DFT results

We ran r2SCAN+rVV10 on a loss peak (mostly the O-H stretch of weakly hydrogen-bonded OH bonded to Si; the higher in wavenumber of 2 such) in the infrared difference spectrum (after less before, reacting groups only, field normal to the surface, 20 cm-1 line width) of the step O-H* + SiMe3(OEt) → O-SiMe2(OEt)* + CH4 on hydroxylated α-cristobalite SiO₂(101) (single silanols, 4.9 OH/nm²) (in-plane cell area of 1.6 nm²) (remark: such values missed their lab check in r2SCAN+rVV10; the product may have lower forms) and found that its harmonic vibrational wavenumber ν̃ is 3772 cm^-1.